[DFT (r2SCAN)] Hf2TiAs3 (P-3m1): Ti-projected spin moment magnitude from a calculation with spin-orbit coupling = 0.75 Bohr magnetons
[DFT (r2SCAN)] FePt2Cu3 (Fddd): Fe-projected spin moment magnitude from a calculation with spin-orbit coupling = 3.27 Bohr magnetons, Pt-projected spin moment magnitude from a calculation with spin-orbit coupling = 0.17 Bohr magnetons, net spin moment with SOC = 3.45 μB per formula unit
[r²SCAN+U] RbKNp2Cl8 (P-1): Np-projected spin moment magnitude from a calculation with spin-orbit coupling = 3.55 Bohr magnetons, net spin moment with SOC = 7.76 μB per formula unit
[DFT (r2SCAN)] NiPd2Pt2 (I4/mmm): Ni-projected spin moment magnitude from a calculation with spin-orbit coupling = 1.06 Bohr magnetons, Pd-projected spin moment magnitude from a calculation with spin-orbit coupling = 0.24 Bohr magnetons, Pt-projected spin moment magnitude from a calculation with spin-orbit coupling = 0.36 Bohr magnetons, net spin moment with SOC = 2.15 μB per formula unit